DFT results

## Ti<sub>2</sub>Hf<sub>2</sub>CN<sub>3</sub> (Pmmm)
PBEsol results
ρ(300 K): 15.4 μΩ cm

## ZnPb<sub>2</sub>SSe<sub>2</sub> (Imm2)
PBEsol results
theoretical E<sub>g</sub>^dir: 1.031 eV

## SnW<sub>3</sub>S<sub>6</sub>Se<sub>2</sub> (P3m1)
rVV10 results
frequency of the lowest Γ-point optical mode (negative values denote imaginary frequencies): 11.71 1/cm

## Nb<sub>2</sub>ZrSi<sub>6</sub> (C222)
WC results
formation enthalpy: -0.62 eV/atom

## BaAl2O4 (P6322), -1.5% uniaxial strain along [1-100]
rigid-ion Morse (force field) results
frequency of the lowest Γ-point optical mode (negative values denote imaginary frequencies): 54.04 1/cm

## Nb<sub>2</sub>BC (Amm2), keeping the V<sub>2</sub>BC lattice
HSE06 results
frequency of the lowest Γ-point optical mode (negative values denote imaginary frequencies): 299.9 1/cm

## AlBP2 (P-4m2), at 8 GPa
PBEsol on HSE06 bands + spin-orbit coupling results
remark: doubtful
isotropically averaged electron mobility μ<sub>e</sub> at 300 K: 308.9 cm²/Vs
μ<sub>n</sub> (⊥ c, T = 300 K): 273.3 cm²/Vs
electron mobility μ<sub>e</sub> in the c direction at 300 K: 380.1 cm²/Vs
hole mobility μ<sub>h</sub> along [001] at 300 K: 515.0 cm²/Vs

## Sr<sub>2</sub>LiNTe (P4/mmm)
PBEsol+D3 results
mean atomic volume: 22.7 Å³/atom